Calculations on SrScAgTe3 (P21/m) with PBEsol yield a bulk modulus K of 40 GPa. With PBEsol, we obtain for Cd₃Mg₃SSe₅ (Cm) a directionally averaged hole effective mass (harmonic mean) of 0.397 m₀, a Hill shear modulus of 15.00 GPa, an aggregate Young's modulus Y (VRH) of 41.01 GPa, a highest phonon frequency at q = 0 for the cell used in the calculation of 328.5 1/cm, a mixing enthalpy with respect to P31m Cd₆SSe₅ and P31m Mg₆SSe₅ of 6.979 meV atom⁻¹ and an isotropic Poisson ratio (VRH) of 0.367.